Computed values

1. an O vacancy with added N near the interface of amorphous Al2O3 on bixbyite In2O3(001), 5.2 Å into the amorphous Al2O3 from interface 1: r2SCAN meta-GGA (remark: one site in one model; includes a wider rearrangement of the stack; the same calculation in HSE06 missed its lab check) +3/+2 transition level above the VBM of bixbyite In2O3 1.43 eV, +2/0 transition level above the VBM of bixbyite In2O3 1.66 eV